First-principles data

•C≡Si3 center with F added close to the SiO$_2$/4H-SiC{0001} interface, 0.9 Å into the 4H-SiC from interface 2, the C face, (000-1), of 4H-SiC against SiO2 | r²SCAN (remark: one site in one model; the site was built around H, so may be tight; a lower structure may be missing; not checked against measurements) | binding energy (positive if bound) relative to interstitial F 7.3 Å into the 4H-SiC (Fermi level at the VBM of 4H-SiC): 3.37 eV | binding energy (positive if bound) relative to interstitial F 7.3 Å into the 4H-SiC (Fermi level at mid-gap of 4H-SiC): 3.44 eV | binding energy (positive if bound) relative to interstitial F 7.3 Å into the 4H-SiC (Fermi level at the CBM of 4H-SiC): 1.03 eV